Within binary-encounter-Bethe (BEB) theory on Hartree-Fock orbitals with an ωB97M-V threshold, gaseous SeF (name: selenium monofluoride) (remark: not checked against measurements) is found to have an electron-impact ionization rate coefficient (Maxwellian electrons, kT = 2 eV) of 1.5e-16 m³/s, an electron-impact ionization rate coefficient (Maxwellian electrons, kT = 3 eV) of 1.1e-15 m³/s, an electron-impact ionization rate coefficient (Maxwellian electrons, kT = 5 eV) of 6.7e-15 m³/s and an electron-impact ionization rate coefficient (Maxwellian electrons, kT = 10 eV) of 3.3e-14 m³/s. gaseous ZnI (name: zinc monoiodide) was studied in binary-encounter-Bethe (BEB) theory on Hartree-Fock orbitals with an ωB97M-V threshold (remark: not checked against measurements), where its electron-impact ionization rate coefficient (Maxwellian electrons, kT = 2 eV) equals 6.8e-16 m³/s, its electron-impact ionization rate coefficient (Maxwellian electrons, kT = 3 eV) equals 4.3e-15 m³/s, its electron-impact ionization rate coefficient (Maxwellian electrons, kT = 5 eV) equals 2.1e-14 m³/s and its electron-impact ionization rate coefficient (Maxwellian electrons, kT = 10 eV) equals 8.4e-14 m³/s. gaseous SiCl3(SH) (name: trichloro(sulfanyl)silane) was studied in binary-encounter-Bethe (BEB) theory on Hartree-Fock orbitals with an ωB97M-V threshold (remark: not checked against measurements), where its electron-impact ionization rate coefficient (Maxwellian electrons, kT = 2 eV) equals 2.3e-16 m³/s, its electron-impact ionization rate coefficient (Maxwellian electrons, kT = 3 eV) equals 2.3e-15 m³/s, its electron-impact ionization rate coefficient (Maxwellian electrons, kT = 5 eV) equals 1.8e-14 m³/s and its electron-impact ionization rate coefficient (Maxwellian electrons, kT = 10 eV) equals 1e-13 m³/s. gaseous SiH2(OH2) (name: aquadihydridosilicon) was studied in binary-encounter-Bethe (BEB) theory on Hartree-Fock orbitals with an ωB97M-V threshold (remark: not checked against measurements), where its electron-impact ionization rate coefficient (Maxwellian electrons, kT = 2 eV) equals 7.3e-16 m³/s, its electron-impact ionization rate coefficient (Maxwellian electrons, kT = 3 eV) equals 3.9e-15 m³/s, its electron-impact ionization rate coefficient (Maxwellian electrons, kT = 5 eV) equals 1.8e-14 m³/s and its electron-impact ionization rate coefficient (Maxwellian electrons, kT = 10 eV) equals 6.8e-14 m³/s. Within binary-encounter-Bethe (BEB) theory on Hartree-Fock orbitals with an ωB97M-V threshold, gaseous Ir(CO)4 (name: tetracarbonyliridium) (remark: not checked against measurements; Hartree-Fock's electronic state may differ from DFT's) is found to have an electron-impact ionization rate coefficient (Maxwellian electrons, kT = 2 eV) of 5.1e-16 m³/s, an electron-impact ionization rate coefficient (Maxwellian electrons, kT = 3 eV) of 3e-15 m³/s, an electron-impact ionization rate coefficient (Maxwellian electrons, kT = 5 eV) of 1.7e-14 m³/s and an electron-impact ionization rate coefficient (Maxwellian electrons, kT = 10 eV) of 8.7e-14 m³/s. gaseous HfF3Cl (name: chlorotrifluorohafnium) was studied in binary-encounter-Bethe (BEB) theory on Hartree-Fock orbitals with an ωB97M-V threshold (remark: not checked against measurements; Hartree-Fock's electronic state may differ from DFT's), where its electron-impact ionization rate coefficient (Maxwellian electrons, kT = 2 eV) equals 5.8e-17 m³/s, its electron-impact ionization rate coefficient (Maxwellian electrons, kT = 3 eV) equals 7.2e-16 m³/s, its electron-impact ionization rate coefficient (Maxwellian electrons, kT = 5 eV) equals 6.5e-15 m³/s and its electron-impact ionization rate coefficient (Maxwellian electrons, kT = 10 eV) equals 4.4e-14 m³/s. Within binary-encounter-Bethe (BEB) theory on Hartree-Fock orbitals with an ωB97M-V threshold, gaseous GeHI2 (name: diiodogermyl radical) (remark: not checked against measurements) is found to have an electron-impact ionization rate coefficient (Maxwellian electrons, kT = 2 eV) of 8e-16 m³/s, an electron-impact ionization rate coefficient (Maxwellian electrons, kT = 3 eV) of 5.6e-15 m³/s, an electron-impact ionization rate coefficient (Maxwellian electrons, kT = 5 eV) of 3.1e-14 m³/s and an electron-impact ionization rate coefficient (Maxwellian electrons, kT = 10 eV) of 1.3e-13 m³/s. gaseous Zr(MeCp)Me(OMe) (name: methoxo(methyl)(methylcyclopentadienyl)zirconium) was studied in binary-encounter-Bethe (BEB) theory on Hartree-Fock orbitals with an ωB97M-V threshold (remark: not checked against measurements; Hartree-Fock's electronic state may differ from DFT's), where its electron-impact ionization rate coefficient (Maxwellian electrons, kT = 2 eV) equals 1.8e-15 m³/s, its electron-impact ionization rate coefficient (Maxwellian electrons, kT = 3 eV) equals 8.9e-15 m³/s, its electron-impact ionization rate coefficient (Maxwellian electrons, kT = 5 eV) equals 4.3e-14 m³/s and its electron-impact ionization rate coefficient (Maxwellian electrons, kT = 10 eV) equals 1.9e-13 m³/s. gaseous GaMe(Me-amd) (name: (N,N'-dimethylacetamidinato)(methyl)gallium) was studied in binary-encounter-Bethe (BEB) theory on Hartree-Fock orbitals with an ωB97M-V threshold (remark: not checked against measurements), where its electron-impact ionization rate coefficient (Maxwellian electrons, kT = 2 eV) equals 1.2e-15 m³/s, its electron-impact ionization rate coefficient (Maxwellian electrons, kT = 3 eV) equals 6.2e-15 m³/s, its electron-impact ionization rate coefficient (Maxwellian electrons, kT = 5 eV) equals 3.1e-14 m³/s and its electron-impact ionization rate coefficient (Maxwellian electrons, kT = 10 eV) equals 1.4e-13 m³/s. gaseous Zr(NH2) (name: amidozirconium) was studied in binary-encounter-Bethe (BEB) theory on Hartree-Fock orbitals with an ωB97M-V threshold (remark: not checked against measurements; Hartree-Fock's electronic state may differ from DFT's; a ground state's spin is unsure), where its electron-impact ionization rate coefficient (Maxwellian electrons, kT = 2 eV) equals 2.7e-15 m³/s, its electron-impact ionization rate coefficient (Maxwellian electrons, kT = 3 eV) equals 1e-14 m³/s, its electron-impact ionization rate coefficient (Maxwellian electrons, kT = 5 eV) equals 3.6e-14 m³/s and its electron-impact ionization rate coefficient (Maxwellian electrons, kT = 10 eV) equals 1.1e-13 m³/s. Within binary-encounter-Bethe (BEB) theory on Hartree-Fock orbitals with an ωB97M-V threshold, gaseous FSO3H (name: fluorosulfonic acid) (remark: not checked against measurements) is found to have an electron-impact ionization rate coefficient (Maxwellian electrons, kT = 2 eV) of 2.1e-17 m³/s, an electron-impact ionization rate coefficient (Maxwellian electrons, kT = 3 eV) of 3.1e-16 m³/s, an electron-impact ionization rate coefficient (Maxwellian electrons, kT = 5 eV) of 3.5e-15 m³/s and an electron-impact ionization rate coefficient (Maxwellian electrons, kT = 10 eV) of 2.8e-14 m³/s. gaseous ZrCl(OEt) (name: chloro(ethoxo)zirconium) was studied in binary-encounter-Bethe (BEB) theory on Hartree-Fock orbitals with an ωB97M-V threshold (remark: not checked against measurements; its ionization threshold is unsure; Hartree-Fock's electronic state may differ from DFT's; a ground state's spin is unsure), where its electron-impact ionization rate coefficient (Maxwellian electrons, kT = 2 eV) equals 1.1e-15 m³/s, its electron-impact ionization rate coefficient (Maxwellian electrons, kT = 3 eV) equals 5.6e-15 m³/s, its electron-impact ionization rate coefficient (Maxwellian electrons, kT = 5 eV) equals 2.7e-14 m³/s and its electron-impact ionization rate coefficient (Maxwellian electrons, kT = 10 eV) equals 1.1e-13 m³/s.